Calculations on tetragonal MnTe2Zn [P-4m2, No. 115] (-1.5% equibiaxial strain in (001)) with MACE-MPA-0 (machine-learned potential) yield a strain energy of 2.122 meV atom⁻¹ and an average in-plane stress (tensile positive) of -0.740 GPa.
With MACE-MPA-0 (machine-learned potential), we obtain for FeSi-type RuSi (-0.75% equibiaxial strain in (001)) a strain energy of 1.468 meV atom⁻¹ and an average in-plane stress (tensile positive) of -2.412 GPa.
Calculations on hexagonal HfN2Zr [P-6m2, No. 187] ([0001] axis strained uniaxially by +3.6%) with PET-MAD-S 1.6 (machine-learned potential) yield a strain energy of 22.65 meV atom⁻¹ and a uniaxial stress σ (positive in tension) of 17.15 GPa.
Calculations on MnCoNi2 [Pmm2] (-4.5% biaxial strain in the (001) plane, other dimensions held) with PET-OMat-S (machine-learned potential) yield a strain energy of 39.52 meV atom⁻¹ and an average in-plane stress (tensile positive) of -11.74 GPa.
With CHGNet 0.3.0 (machine-learned potential), we obtain for rhombohedral CHfNNb [R3m, No. 160] (+3% uniaxial deformation along [1-100], cell otherwise fixed) a strain energy of 11.38 meV atom⁻¹ and a uniaxial stress σ (positive in tension) of 10.23 GPa.
With SevenNet-0 (machine-learned potential), we obtain for SD-Li2NO2P ((010) in-plane biaxial strain of +3%, no out-of-plane cell relaxation) a strain energy of 10.61 meV atom⁻¹ and an average in-plane stress (tensile positive) of 5.395 GPa.
Calculations on tetragonal Al3In [I4/mmm, No. 139] (-2% equibiaxial strain in (001)) with PET-OMat-S (machine-learned potential) yield a strain energy of 3.479 meV atom⁻¹ and an average in-plane stress (tensile positive) of -1.569 GPa.
With MACE-MPA-0 (machine-learned potential), we obtain for monoclinic Co8GeSi3 [Pm, No. 6] (+1% equibiaxial strain in (001)) a strain energy of 2.247 meV atom⁻¹ and an average in-plane stress (tensile positive) of 3.230 GPa.
Calculations on dolomite-type C2CdMgO6 (-1.5% equibiaxial strain in (0001)) with DFT-PBE yield a strain energy of 3.545 meV atom⁻¹ and an average in-plane stress (tensile positive) of -3.325 GPa.
Calculations on PtNiCu3 [R3m] (+3% biaxial strain in the (0001) plane) with EAM (force field) yield a strain energy of 15.01 meV atom⁻¹ and an average in-plane stress (tensile positive) of 6.066 GPa.
With r2SCAN+rVV10, we obtain for B20 FeSi (+1% equibiaxial strain in (111)) a strain energy of 3.472 meV atom⁻¹ and an average in-plane stress (tensile positive) of 5.268 GPa.
With Tersoff (force field), we obtain for Si5C3 [P-43m] (+1.5% biaxial strain in the (001) plane) a strain energy of 6.712 meV atom⁻¹ and an average in-plane stress (tensile positive) of 5.128 GPa.